Q: What does r²SCAN+rVV10 give for a C atom (in a molecule with no bond to the surface; bonded to 2 O and C) of intact adsorbed acetic acid on (101) face of alpha-cristobalite SiO2 carrying 4.9 hydroxyls per square nanometre as single silanols (coverage = 0.61/nm2)?
A: The d_min(C–O) is 1.23 Å, the longest C-O bond distance is 1.31 Å, the d(C–C) is 1.49 Å and the z coordinate relative to the highest non-hydrogen atom of the slab without adsorbate is 1.8 Å.